DFT results

According to DFT-r2SCAN, FeMnGe (#62) has a mean Bader basin volume (Mn) of 11.2 Å³, a mean Bader basin volume (Fe) of 11.9 Å³ and a mean Bader basin volume (Ge) of 15.7 Å³.
According to DFT-r2SCAN, FeNbTi4 (#12) has a mean Bader basin volume (Ti) of 12.8 Å³, a mean Bader basin volume (Nb) of 22.6 Å³ and a mean Bader basin volume (Fe) of 21.2 Å³.
At the DFT-r2SCAN level, Cd3IO6 (#148) shows a mean Bader basin volume (Cd) of 15.7 Å³, a mean Bader basin volume (I) of 10.8 Å³ and a mean Bader basin volume (O) of 13.9 Å³.
According to DFT-r2SCAN, AuRhBa2Ge (#129) has a mean Bader basin volume (Ba) of 31.7 Å³, a mean Bader basin volume (Rh) of 20.7 Å³, a mean Bader basin volume (Au) of 44.5 Å³ and a mean Bader basin volume (Ge) of 27.4 Å³.